First-principles data

Compound	Space group	Case	Functional	Remark	Valence band maximum below the vacuum level [eV]
orthorhombic Sr₂SiO₄(001) surface	-	Sr-terminated, with 2 O beneath, from the bulk band edges	HSE06	-	5.24
Cs2NaMnF6	C2/m	(001) surface, ending in half a plane of Na over F, from the bulk band edges	r²SCAN+U	-	3.62
KCdCl₃(100) surface	Pnma	Cl-terminated, with K beneath, from the bulk band edges	r²SCAN+rVV10	-	7.62
half-Heusler DyNiBi(111) surface	-	Bi-terminated, with Ni beneath, from the bulk band edges	HSE06	4f levels left out	4.74
LaY(AsO₄)₂(001) surface	I4̄	terminated by 2 O, with YAs beneath, from the bulk band edges	r2SCAN	-	7.89
ordered Sn₀.₂₅Ge₀.₇₅Te(100) surface	Pmn2₁	SnGeTe₂-terminated, with Ge₂Te₂ beneath, from the bulk band edges	HSE06	-	4.26
angelellite (Fe₄O₃(AsO₄)₂)	-	(102̄) face, O-terminated, with O beneath, from the bulk band edges	r²SCAN+U	-	7.43
Hf₃GeO₈(111) surface	P4̄3m	terminated by 3 O, with O beneath, from the bulk band edges	HSE06	-	8.93
AgZrO(AsO₄)	C2/c	(111̄) face, Ag-terminated, with O beneath, from the bulk band edges	HSE06	-	7.99
ordered Mg₀.₄Cd₀.₆Se(001) surface	I4̄m2	terminated by a half layer of Cd, with Se and Cd beneath, from the bulk band edges	HSE06	-	6.12
luzonite-type InGa3P4	P-43m	(100) surface, ending in half a plane of Ga over 2 P, from the bulk band edges	r2SCAN	-	5.12
Ga₈BiAs₇(110) surface	F4̄3m	Ga₄BiAs₃-terminated, with Ga beneath, from the bulk band edges	r2SCAN	-	4.70
half-Heusler TiNiSn	F-43m	(111) surface, ending in Sn over Ni, from the bulk band edges	r2SCAN	-	4.41
CuRhSnS4	Imma	(011) surface, ending in half a plane of Sn over Cu, from the bulk band edges	HSE06	-	5.63
Ca2SnSe3	Immm	(001) surface, ending in half a plane of SnSe over CaSe, from the bulk band edges	r²SCAN+rVV10	-	4.96
Ni₃Mo₂O₈(SeO₃)	P1̄	(010) face, terminated by a half layer of O, with Se beneath, from the bulk band edges	HSE06	-	8.18
La₂Mo₃O₁₂(110) surface	C2/c	O-terminated, with a half layer of O, MoO, a half layer of O and O beneath, from the bulk band edges	HSE06	-	9.22
C₅H₁₀ErNO₈(102̄) surface	P2₁	terminated by H (out of HO), with H, O (out of 3 O), H₂N (out of H₄NO), a half layer of C, CH, H, H (out of CHO), O (out of HO₂), HO (out of HO₂), CO (out of CHO), a half layer of C, H₂O (out of H₄NO), 2 O (out of 3 O), Er, C, O (out of HO) and HO beneath, from the bulk band edges	HSE06	4f levels left out	7.53
Hf₂Ru₃Sb₂(101̄1) surface	R3m	Hf-terminated, with Ru, Sb, Ru, Hf and Ru beneath, from the bulk band edges	HSE06	-	3.25
CuGaSiSe₄(100) surface	I4̄	terminated by a half layer of Se, with CuGaSi beneath, from the bulk band edges	r2SCAN	-	6.05
RuSbAs	Pmn21	(100) surface, ending in RuSbAs over RuSbAs, from the bulk band edges	HSE06	-	4.64
LaNiO₂(O₂)	P1̄	(110) face, O-terminated, with O and LaNi beneath, from the bulk band edges	HSE06	-	6.23
Nb₂RuPdSn₂(101) surface	I4̄2d	terminated by a half layer of NbSn, with Pd beneath, from the bulk band edges	HSE06	-	4.87
Cu2CdSnTe3S	Cm	(110) surface, ending in half a plane of Cd over Te, from the bulk band edges	r²SCAN+rVV10	-	4.79